With BLYP, we obtain for beta-B2O3 in Cmc21 (remark: doubtful: it includes the strain energy of another functional's geometry) a formation energy per atom of -2.38 eV atom⁻¹. In the lab, B2O3 (phase not stated) shows a formation enthalpy of -303.64 kcal/mol, or -2.6334 eV/atom (298 K, crystalline, not glass).

Calculations on Co4V3ZrGe4 in Pm (in the V3WCo4Ge4 lattice) with LDA yield an electronic density of states near the Fermi level (within about 0.4 eV) of 0.843 states/eV per atom.